Simulation summary

* rock salt magnesium oxide, cobalt atom occupying a magnesium lattice site, charge +2, spin 1/2, about D3d symmetry, nucleus: Co with 6 O at 1.92 Å, part of the defect and with the most spin: DD-PBE0 on HSE06 geometries (remark: not checked against measurements) ⁵⁹Co nuclear quadrupole coupling constant 148 MHz
* diamond cubic silicon, cobalt interstitial defect, charge 0, spin 1/2, about D3d symmetry, nucleus: Co with 6 Si at 2.33 Å, part of the defect and with the most spin: HSE (remark: not checked against measurements; not HSE06's ground state) ⁵⁹Co nuclear quadrupole coupling constant 205 MHz, electric field gradient asymmetry parameter 0.00